Simulation summary

| compound | space group | system | theory | remark | ΔE_sub [eV] |
|---|---|---|---|---|---|
| BiInS₃ | Pnma | As-on-Bi substitution (As_Bi), substitution level 1/8 | HSE06 | doubtful: it includes the strain energy of another functional's geometry | 0.63 |